Calculations on rhombohedral AlInSc₂N₄ [R3̄m] ((0001) in-plane biaxial strain of -0.75%) with GGA-PBEsol yield a strain-induced change in total energy of 2.017 meV/atom and an average in-plane stress (σxx + σyy)/2 (tensile > 0) of -3.795 GPa. Calculations on GeSi3 [P3m1] (+2.4% biaxial strain in the (0001) plane) with GGA-PBEsol yield a strain-induced change in total energy of 15.15 meV/atom and an average in-plane stress (σxx + σyy)/2 (tensile > 0) of 4.724 GPa. With PET-OMAD-S (machine-learned potential), we obtain for In2NAs [P-4m2] (-2.4% biaxial strain in the (001) plane, other dimensions held) a strain-induced change in total energy of 14.52 meV/atom and an average in-plane stress (σxx + σyy)/2 (tensile > 0) of -4.696 GPa. Calculations on fluorite-type CoSi2 [Fm-3m] (+4.5% shear strain between [110] and [001]) with GFN1-xTB (tight binding) yield a strain-induced change in total energy of 4.935 meV/atom and a stress in shear of 2.476 GPa.